Computed values

1. LiBiF6 in R-3: r2SCAN meta-GGA distance to the convex hull 0.0 meV atom⁻¹, atomisation energy per atom 3.50 eV atom⁻¹, density 5.18 g/cc, ΔEf with SOC -2.290 eV atom⁻¹
2. CaBiGaO5 in #15: HSE06 hybrid DFT optical permittivity ε_opt 3.93, optical refractive index 1.98, birefringence δ 0.042, reflectance in the transparent region below the gap 0.108, electronic part of the polarisability (αel) 12.9 Å³ per formula unit
3. ZnTe in P6422: r2SCAN+rVV10 nearest-neighbour Zn–Te distance 2.68 Å
4. Er2Rh3Si in #166: r2SCAN meta-GGA λep 0.49, proportion of the total e-ph coupling strength λ carried by the three lowest-lying branches 29 %, Tc (superconducting, no 4f moments) 0.85 K, Tc (anisotropic gap, no 4f moments) 1.1 K, McMillan Tc neglecting 4f magnetic moments 1.0 K, Allen–Dynes Tc neglecting 4f magnetic moments 1.0 K
5. HoNiBi in #216, free holes: r2SCAN + spin-orbit coupling (remark: The undoped crystal's own electrons and holes change the coefficient by 10 μV/K or more up to 10¹⁸ per cm³ at 300 K, up to 10¹⁹ at 600 K and up to 10²⁰ at 900 K, and the second set's often at heavier doping and lower temperature too. Those values, of which some even have their sign reversed, hang on the gap, and on giving electrons and holes the same relaxation time. In the DFT code and without spin-orbit coupling, HSE06 gives these bands a gap of 0.30 eV) Seebeck coefficient S at T = 600 K and doping concentration 1e+18 cm⁻³ 18 uV/K, Seebeck coefficient S at T = 600 K and doping concentration 1e+19 cm⁻³ 131 uV/K, Seebeck coefficient S at T = 600 K and doping concentration 1e+20 cm⁻³ 158 uV/K, Seebeck coefficient S at T = 600 K and doping concentration 1e+21 cm⁻³ 53 uV/K
6. Hf2Ni2AlSb in I-42d: r2SCAN meta-GGA (remark: signs depend on the cell's orientation) piezo constant e14 -0.24 C/m2, piezo constant e36 -0.21 C/m2
7. Ga2GeSe in #122: r2SCAN meta-GGA (remark: signs depend on the cell's orientation) piezo constant e14 0.45 C/m2, piezo constant e36 0.42 C/m2
8. RbLaNb2O7 in Imma, electrons: r2SCAN + spin-orbit coupling Seebeck coefficient S at room temperature and doping concentration 1e+18 cm⁻³ -549 uV/K, Seebeck coefficient S at room temperature and doping concentration 1e+19 cm⁻³ -351 uV/K, Seebeck coefficient S at room temperature and doping concentration 1e+20 cm⁻³ -154 uV/K, Seebeck coefficient S at room temperature and doping concentration 1e+21 cm⁻³ -22 uV/K
9. PbFeO(BO3) in #62: r2SCAN+U ΔHf -2.0 eV atom⁻¹
10. ordered Cs0.5Li0.5F in #15, free holes: r2SCAN + spin-orbit coupling (remark: The holes are so heavy that they may hop rather than move in bands, which the calculation assumes) Seebeck coefficient S at T = 900 K and doping concentration 1e+18 cm⁻³ 929 uV/K, Seebeck coefficient S at T = 900 K and doping concentration 1e+19 cm⁻³ 731 uV/K, Seebeck coefficient S at T = 900 K and doping concentration 1e+20 cm⁻³ 532 uV/K, Seebeck coefficient S at T = 900 K and doping concentration 1e+21 cm⁻³ 334 uV/K
11. MgInCrO4 in P4122, at 600 K: r2SCAN+U cutoff frequency for 50% of the phonon heat transport in 100 nm grains 91 1/cm, cutoff frequency for 90% of the phonon heat transport in 100 nm grains 254 1/cm
12. CsCuZrSe3 in #63, conduction electrons: r2SCAN + spin-orbit coupling (remark: The undoped crystal's own electrons and holes change the coefficient by 10 μV/K or more up to 10¹⁹ per cm³ at 600 K and up to 10²⁰ at 900 K, and the second set's often at heavier doping and lower temperature too. Those values hang on the gap, and on giving electrons and holes the same relaxation time. r2SCAN usually makes a gap too narrow. HSE06 gives these bands a gap of 0.95 eV) maximum S²σ/τ at room temperature 24 ×10¹⁰ W/(m K² s), maximum S²σ/τ at 600 K 40 ×10¹⁰ W/(m K² s), maximum S²σ/τ at 900 K 50 ×10¹⁰ W/(m K² s)